DFT results

Crystal	Case	Theory	Remark	Result
α-cristobalite SiO2(101) with 4.9 single silanols per nm²	reaction Si-O-H* + SiH(NMe2)3 → Si-O-SiH(NMe2)2* + HNMe2 (next cycle's ligand exchange; following O-H* + SiCl4 → O-SiCl3* + HCl and then O-SiCl3* + H2O → O-SiCl2(OH)* + HCl and then O-SiCl2(OH)* + H2O → O-SiCl(OH)2* + HCl and then O-SiCl(OH)2* + H2O → O-Si(OH)3* + HCl; the grafted Si is bonded to one O of the surface), 1.63 nm² cell	rev-vdW-DF2//r2SCAN+rVV10	r2SCAN+rVV10 missed its lab check on barriers	E$_{act}$ (adsorbed reactants → TS) 0.62 eV; E$_{TS}$ relative to the separated reactants -0.48 eV; reverse activation energy relative to the adsorbed products 0.68 eV; largest energy rise from any state to any later state along the reaction coordinate, including product desorption 0.62 eV
Ge(100)-(2×1), with one H on each dimer atom	etch step (*Ge)2Ge(OH)2 + HF(g) → (*Ge)GeF(OH)2 + *GeH (HF breaking the Ge-Ge back bond; once the site has reacted with 1 H2O), 1.28 nm² cell	r2SCAN+rVV10	this method missed its lab check on barriers	E$_{act}$ (adsorbed reactants → TS) 1.88 eV; barrier height relative to the separated reactants 1.27 eV; reverse activation energy 1.47 eV